DFT results

## (0001)-oriented RbFr2Sb surface (P63/mmc, #194), 18.0 Å thick layer
PBEsol results
electron affinity (EA): 1.94 eV

## SnGe5 (P21/m), (001) surface, 10.1 Å film, hydrogen-capped
HSE06 results
electron affinity (EA): 4.10 eV

## (110)-oriented Ge2Si3 surface (C2/c, #15), H-passivated thin film, t = 4.7 Å
r²SCAN results
electron affinity (EA): 2.62 eV

## (11-20)-oriented Hg3MgTe4 surface (R3m, #160), 9.2 Å thick layer
HSE06 results
electron affinity (EA): 3.92 eV

## Zr2S3Se (C2/m, #12), atomically thin sheet, 2-layer-thick film
LDA results
electron affinity (EA): 5.64 eV

## Cs2OsO2F4 (C2/m), (010) surface, 6.3 Å film
vdW-DF-cx results
electron affinity (EA): 2.95 eV

## Ga2SeS (Cm, #8), atomically thin sheet, 1 ML
rVV10 results
remark: doubtful
electron affinity (EA): 4.20 eV

## FeSeO4 (Pmn21), (100) surface, 11.9 Å film
r2SCAN+rVV10 results
remark: not the ground state
electron affinity (EA): 4.68 eV

## SiP (R-3m, #166), atomically thin sheet, 3-layer-thick film
LDA results
electron affinity (EA): 4.55 eV

## (010)-oriented HgCdMg2Se4 surface (Cm, #8), 10.7 Å thick layer
HISS+SOC results
electron affinity (EA): 3.91 eV

## (100)-oriented Al4InPSb4 surface (I-4, #82), 19.2 Å thick layer
TASK results
electron affinity (EA): 4.17 eV

## ThCl4 (I41/a), (100) surface, 9.7 Å film
r2SCAN+D4 results
electron affinity (EA): 4.28 eV

## (10-10)-oriented Ba3Se2Po surface (P-3m1, #164), 4.1 Å thick layer
HSE06 results
electron affinity (EA): 2.16 eV

## (100)-oriented SnMgBaAs2 surface (Cmc21, #36), 4.5 Å thick layer
WC results
electron affinity (EA): 1.77 eV

## (001)-oriented perovskite TiMnO3 surface, 10.2 Å thick layer
PBEsol results
remark: not the ground state
electron affinity (EA): 3.83 eV

## (11-20)-oriented TlCaSbCl6 surface (P312, #149), 3.5 Å thick layer
mBEEF results
electron affinity (EA): 4.42 eV

## (010)-oriented SnSr2O2S2 surface (C2/m, #12), 5.7 Å thick layer
r2SCAN+D3(BJ) results
electron affinity (EA): 2.06 eV

## CdO (P63/mmc), (0001) surface, 9.5 Å film
r²SCAN results
electron affinity (EA): 4.69 eV

## (11-20)-oriented AlInAsSb surface (R3m, #160), 6.5 Å thick layer
PBEsol results
electron affinity (EA): 4.77 eV

## CaMgGe (P4/nmm), (100) surface, 13.1 Å film
LDA results
electron affinity (EA): 3.40 eV

## (010)-oriented HgCdMgTe3 surface (Cm, #8), 9.2 Å thick layer
LDA results
electron affinity (EA): 4.18 eV

## (11-20)-oriented NiRuSrO6 surface (P312, #149), 5.0 Å thick layer
HSE06 results
electron affinity (EA): 5.46 eV

## AlScCl6 (R3, #146), atomically thin sheet, 2-layer-thick film
r²SCAN results
electron affinity (EA): 4.04 eV

## (110)-oriented SrNaAs surface (F-43m, #216), 15.1 Å thick layer
SOGGA results
electron affinity (EA): 2.69 eV

## InAlPSb (P3m1), (11-20) surface, 4.2 Å film
PBEsol results
electron affinity (EA): 3.78 eV

## Bi2STeI2, atomically thin sheet
HSEsol results
remark: doubtful
electron affinity (EA): 4.73 eV

## GeTe2 (C2/c), (001) surface, 17.2 Å film
AM05 results
electron affinity (EA): 4.73 eV

## (110)-oriented Ga2Si2O7 surface (C2/m, #12), 14.5 Å thick layer
HSE06 results
electron affinity (EA): 4.04 eV

## (110)-oriented B4CO4 surface (I-4, #82), 8.1 Å thick layer
HISS results
electron affinity (EA): 2.05 eV

## (100)-oriented AlBAs2 surface (P-4m2, #115), 16.4 Å thick layer
LDA results
electron affinity (EA): 4.66 eV

## Rb3LaCl6 (C2/m), (010) surface, 8.0 Å film
AM05 results
electron affinity (EA): 1.50 eV

## (010)-oriented ZnHgS2 surface (Pmc21, #26), 20.7 Å thick layer
TASK results
electron affinity (EA): 4.05 eV